- stannite Cu₂CdSnSe₄, As_Cu center, 12.5% As-doped: r²SCAN (remark: doubtful: the cell's symmetry or starting geometry may have kept it from a lower structure) lattice constant a 5.932 Å, lattice constant c 11.59 Å, mean distance from the doped site to its 4 nearest neighbours 2.647 Å, change in volume per atom 3.694 %
- PtNi₃GeSi₃ (R3), As_Ge center, 1 out of 4: HSEsol (remark: doubtful: the average over energy may be far from the value at the Fermi level itself, and can even change the other way) density of states within about 0.4 eV of the Fermi level 0.260 states/eV per atom
- CrTiZrN₃ (I4mm), O_N center (next to 4 Cr, 1 Ti and 1 Zr), 1 out of 15: HSE (remark: doubtful) net spin moment of the cell 12.81 μB, largest spin moment on one atom 3.131 μB
- Ta₃Mo₃C₄ (P4mm), (110)-oriented surface, 4.4 Å thick film: SG4 work function 3.55 eV
- Ag₂CdHg₃Al₂S₈ (C2): r²SCAN electron effective mass 0.17 electron masses
- Ge₆S₃SeTe₂ (P1), neutral Ge_S center (5-fold site), 24-atom supercell, referenced to the pure elements: PET-OMat-S (machine-learned potential) (remark: doubtful) formation energy 1.46 eV
- Ta5W4Ru, (110) film, about 9 Å thick, with Co for the outermost Ru: r²SCAN work function 4.79 eV
- Li₂CuSn₂ (I4₁/amd), (001)-oriented surface, 9.6 Å thick film: r2SCAN+SOC density of states within about 0.2 eV of the Fermi level 0.482 states/eV per atom
- YTiCu₅Pd (Pmm2): LDA (remark: doubtful: it includes the strain energy of another functional's geometry) energy of mixing from YTiPd6 and YTiCu6 in the Pmm2 structure -16.43 meV/atom
- TaPd₃ (Pmmn), (100)-oriented surface, 9.1 Å thick film: rMS-RPBEl density of states within about 0.2 eV of the Fermi level 0.687 states/eV per atom
- MgZrAl, (10-10) film, thickness: approx. 14 Å, indexing: ordered cell: LDA (remark: doubtful: the average over energy may be far from the value at the Fermi level itself, and can even change the other way) density of states within about 0.2 eV of the Fermi level 0.806 states/eV per atom
- Hf2Se3Te (C2/m), neutral Se vacancy (site 1 of 3), 24-atom cell: HISS density of states within about 0.4 eV of the Fermi level 0.226 states/eV per atom
- Ta2Rh5Ni (Pbam), neutral Rh vacancy (site 3 of 3), 32-atom cell, from the pure elements: MACE-MPA-0 (machine-learned potential) formation energy 2.71 eV
- Ni₅CuAl₄ (P4/mmm), (110)-oriented surface, 8.1 Å thick film: optPBE-vdW (remark: doubtful: it includes the strain energy of another functional's geometry) surface energy 1.60 J/m²
- NbPt₂ (Immm): HSE density of states within about 0.2 eV of the Fermi level 0.428 states/eV per atom, mean Fermi velocity 7.697 10⁵ m/s
- ordered TaW₁.₅Mo₁.₅ (Pmm2), Ti_Mo center (next to 4 Mo, 2 Ta and 2 W), 1 out of 12: GGA-PBEsol density of states within about 0.4 eV of the Fermi level 0.511 states/eV per atom
- Hg₃InGa₂Te₃I₃ (P31m): rVV10 formation energy -0.39 eV per atom
- PtAg₂ (P-3m1): r2SCAN+SOC (remark: doubtful: it includes the strain energy of another functional's geometry) formation energy -0.05 eV per atom
- LaPdAs (Cmcm): SevenNet-0 (machine-learned potential) volume 22.7 Å³ per atom
- EuNiGe₃ (I4mm), neutral V_Ni center, supercell of 25 atoms: GGA-PBEsol density of states within about 0.4 eV of the Fermi level 1.162 states/eV per atom, spin polarisation near the Fermi level 72.39 %, net spin moment of the cell 33.72 μB, largest spin moment on one atom 6.713 μB
- ordered Sn₀.₅Ge₀.₅ (P-6m2), neutral V_Sn center (site 3 of 3), supercell of 36 atoms: r²SCAN mean outward shift of the defect site's first shell of neighbours -0.410 Å, largest shift of a host atom 0.445 Å
- SrIrIn₂, (001) film, thickness ≈ 8 Å, Al substituted for the outermost In: LDA calculated band gap 0.00 eV
- fergusonite LaNbO4 (C2/c), (110) surface, 14.6 Å film: HSE ionization energy 6.19 eV
- Sn₆Si₅C (Cm): r²SCAN mean distance from Sn to its nearest neighbour 2.428 Å
- Zr₂NiCu (P2₁/m), (010)-oriented surface, 4.1 Å thick film: r²SCAN mean distance to the nearest neighbour 2.493 Å, distance between the film's outermost nuclei 2.144 Å, shortest distance between two atoms 2.450 Å
- TiV3 (Cmcm): PET-OMAD-S (machine-learned potential) (remark: without LO-TO splitting) highest zone-center phonon 271 cm⁻¹
- Y₆Zn₅Al (Cmmm), neutral V_Zn center (site 3 of 3), 36-atom supercell, referenced to the pure elements: r2SCAN+SOC (remark: doubtful: it includes the strain energy of another functional's geometry) formation energy 1.44 eV
- Cu4SnPb7 (P-43m): HISS (remark: doubtful) density of states within about 0.4 eV of the Fermi level 0.517 states/eV per atom
- VCo₃Ni₃ (P6₃/m): GGA-PBEsol magnetic moment 0.68 μB per atom
- Mn₂AlSi, (100) film, ~8 Å thick, indexed on the ordered crystal's axes, outermost Al replaced by Zn: GGA-PBEsol work function 4.61 eV
- ordered ZnSe₀.₅Te₀.₅ (I-42d), (110)-oriented surface, 10.4 Å thick film: r²SCAN electron affinity 3.44 eV
- Pt4SSe6Te (Cm), neutral Pt vacancy (site 3 of 4), 24-atom cell, from the pure elements: PET-OMAD-S (machine-learned potential) (remark: doubtful: it includes the strain energy of another functional's geometry) formation energy 3.13 eV